Calculated properties

HfPtSi (F-43m) | DFT (LDA) | hole effective mass mh* harmonically averaged over directions: 0.451 m_e | GH: 72.84 GPa | E_Hill: 193.0 GPa | elastic modulus C11: 255.5 GPa | elastic modulus C12: 147.4 GPa
InAl₂GaPAs₃ (Pm), +1% biaxial strain in the (001) plane | MS2 (remark: doubtful) | hole effective mass mh* harmonically averaged over directions: 0.217 m_e
Bi₂Sb₂S₃Se₃ (R3m) | PBE+D3(BJ) | hole effective mass mh* harmonically averaged over directions: 0.368 m_e
K₂As₄S₇ (C2/c) | DFT (r2SCAN) | hole effective mass mh* harmonically averaged over directions: 1.572 m_e
thenardite (Na₂SO₄) (Fddd) | DFT-PBEsol (remark: doubtful) | hole effective mass mh* harmonically averaged over directions: 4.133 m_e
Al₁₂P₆As₃BiSb₂ (P1) | DFT-PBEsol | hole effective mass mh* harmonically averaged over directions: 0.235 m_e
GaAlO₃ (R3c), +2.4% uniaxial strain along [0001], other dimensions held | DFT-PBEsol | hole effective mass mh* harmonically averaged over directions: 1.436 m_e | energy difference ΔE with respect to the unstrained lattice: 5.936 meV/atom | σ_uniaxial (tensile > 0): 9.090 GPa
SiO₂ (P2₁3), +2.4% uniaxial strain along [110], other dimensions held | DFT-PBEsol | hole effective mass mh* harmonically averaged over directions: 1.633 m_e | energy difference ΔE with respect to the unstrained lattice: -0.929 meV/atom | σ_uniaxial (tensile > 0): 1.244 GPa